Simulation summary

DD-RSH-CAM predicts that a Nb atom occupying a Si lattice site (NbSi) in beta-Si3N4 (remark: this charge state isn't settled) has a distance from the Nb atom to its nearest neighbour, N (charge -2) of 2.00 Å, a displacement of the Nb atom from the lattice site (charge -2) of 0.42 Å, a distance from the Nb atom to its nearest neighbour, N (charge -4) of 1.78 Å, a displacement of the Nb atom from the lattice site (charge -4) of 0.79 Å, a distance from the Nb atom to its nearest neighbour, N (charge -5) of 1.83 Å and a displacement of the Nb atom from the lattice site (charge -5) of 0.65 Å.